First-principles data

With r2SCAN, we obtain for the point defect Si_{In} (site 2 of 3) in AlInAs2 [No. 1] (1 out of 6) a unit-cell edge length a of 4.160 Å, a lattice constant b of 6.764 Å, a c lattice constant of 10.88 Å, an avg. dopant–NN distance (4 neighbors) of 2.404 Å and an atomic volume change ΔΩ/Ω0 of -1.754 %.

Calculations on the point defect Zr_{Y} in C15 Ir2Y [No. 227] (25% Zr doping) with r2SCAN yield a unit-cell edge length a of 7.509 Å, an avg. dopant–NN distance (16 neighbors) of 3.127 Å and an atomic volume change ΔΩ/Ω0 of -1.535 %.

Calculations on Na substituting for Mg in Mg2CdZnO4 [P4/mmm] (1 in 8) with PBE yield a unit-cell edge length a of 4.472 Å, a c lattice constant of 4.429 Å, an avg. dopant–NN distance (6 neighbors) of 2.383 Å and an atomic volume change ΔΩ/Ω0 of 0.146 %.

With LDA, we obtain for Sc substituting for Y in YAg2 [I4/mmm] (1 in 9) a unit-cell edge length a of 3.615 Å, a c lattice constant of 8.965 Å, an avg. dopant–NN distance (10 neighbors) of 2.922 Å and an atomic volume change ΔΩ/Ω0 of -1.292 %.

With PBEsol, we obtain for B substituting for C in Zr4Al2CN [P-3m1] (1 in 4) a unit-cell edge length a of 3.278 Å, a c lattice constant of 14.37 Å, an avg. dopant–NN distance (6 neighbors) of 2.315 Å and an atomic volume change ΔΩ/Ω0 of 0.989 %.

With PBEsol, we obtain for ZnScInO4 [No. 160] a unit-cell edge length a of 3.401 Å, a c lattice constant of 26.43 Å, a volumetric mass density of 5.443 g/cm3, a ⟨dNN⟩ of 2.029 Å and a minimum nearest-neighbour distance of 1.963 Å.

With PBEsol, we obtain for Cu3Si [I4/mmm] a unit-cell edge length a of 3.588 Å, a c lattice constant of 7.132 Å, a volumetric mass density of 7.910 g/cm3, a ⟨dNN⟩ of 2.529 Å and a minimum nearest-neighbour distance of 2.529 Å.

Calculations on Bi substituting for Te (site 1 of 3) in Cd5Se2Te3 [Cm] (1 in 9) with PBE yield a unit-cell edge length a of 7.864 Å, a lattice constant b of 4.544 Å, a c lattice constant of 18.89 Å, an avg. dopant–NN distance (4 neighbors) of 2.861 Å and an atomic volume change ΔΩ/Ω0 of 0.486 %.

Calculations on the point defect As_{Si} (next to 3 Hf, 2 Si and 4 Ti) in TiHfSi2 [No. 31] (1 out of 16) with r2SCAN yield a unit-cell edge length a of 3.711 Å, a lattice constant b of 6.688 Å, a c lattice constant of 5.127 Å, an avg. dopant–NN distance (9 neighbors) of 2.663 Å and an atomic volume change ΔΩ/Ω0 of 0.388 %.

With PBE, we obtain for the point defect Hg_{Ga} (next to 1 As and 3 P) in Ga4P2AsSb [No. 156] (6.25% Hg doping) a unit-cell edge length a of 4.044 Å, a c lattice constant of 13.50 Å, an avg. dopant–NN distance (4 neighbors) of 2.566 Å and an atomic volume change ΔΩ/Ω0 of 0.797 %.

Calculations on SnSSe [C2/m] with PBE+D3(BJ) yield a unit-cell edge length a of 13.45 Å, a lattice constant b of 3.754 Å, a c lattice constant of 6.481 Å, a volumetric mass density of 5.304 g/cm3, a ⟨dNN⟩ of 2.625 Å and an interaxial angle β in the conventional cell of 118.5 °.

With PBE, we obtain for the point defect Br_{I} in a sheet of YCI (1 out of 8) a unit-cell edge length a of 3.890 Å, a lattice constant b of 7.267 Å, a height difference Δz between the highest and lowest atoms of 6.993 Å, an avg. dopant–NN distance (3 neighbors) of 2.961 Å and a per-atom area change ΔA/A0 of -0.825 %.